DFT results

Q: What does MGGAC give for orthorhombic Co6 Rh1 Ru1 in Pmm2 (+2% (001) biaxial strain)?
A: The near-Fermi-level density of states (DOS, window half-width ≈ 0.2 eV) is 0.958 states/eV per atom, the spin polarization P close to the Fermi level is -40.36 % and the largest local spin magnetic moment μ_spin is 1.992 Bohr magnetons.

Q: What does r²SCAN give for tetragonal Ge1 Hf1 Ni4 Zn2 in P4/mmm?
A: The near-Fermi-level density of states (DOS, window half-width ≈ 0.2 eV) is 0.522 states/eV per atom, the shear modulus (VRH average) is 54.47 GPa, the Young's modulus E in the Hill approximation is 147.6 GPa, the elastic constant C11 is 272.4 GPa, the elastic constant C12 is 81.04 GPa and the elastic constant C13 is 156.1 GPa.

Task: estimate the HISS result for PtAu4Cu3 in Pmmm (on the lattice of NiAu4Cu3) (remark: doubtful: it relaxed to a cell whose proportions differ from the given one's by over 8%).
Answer: near-Fermi-level density of states (DOS, window half-width ≈ 0.2 eV) 0.209 states/eV per atom

Task: estimate the GGA-PBEsol result for orthorhombic Hf1 Ta1 Zr1 in Imma.
Answer: near-Fermi-level density of states (DOS, window half-width ≈ 0.2 eV) 2.164 states/eV per atom and ΔE relative to P3m1 144.2 meV atom⁻¹

Task: estimate the optB86b-vdW result for tetragonal Ge1 Pt8 in I4/mmm.
Answer: near-Fermi-level density of states (DOS, window half-width ≈ 0.2 eV) 1.066 states/eV per atom

Task: estimate the GGA-PBEsol result for hexagonal Ge2 Ni1 Y6 in P-62m (+2% (10-10) biaxial strain).
Answer: near-Fermi-level density of states (DOS, window half-width ≈ 0.2 eV) 1.386 states/eV per atom, total energy per atom referenced to zero strain 4.981 meV atom⁻¹ and mean in-plane stress σ_∥ (positive = tensile) 1.653 GPa

Task: estimate the GGA-PBEsol result for orthorhombic La2 Pd1 Rh2 Sn3 in Amm2 (ε_biax = +2% in the (001) plane, all other strains zero).
Answer: near-Fermi-level density of states (DOS, window half-width ≈ 0.2 eV) 0.696 states/eV per atom, total energy per atom referenced to zero strain 11.21 meV atom⁻¹ and mean in-plane stress σ_∥ (positive = tensile) 3.792 GPa

Q: What does r2SCAN-L give for trigonal Au3 In2 in P-3m1?
A: The near-Fermi-level density of states (DOS, window half-width ≈ 0.2 eV) is 0.284 states/eV per atom.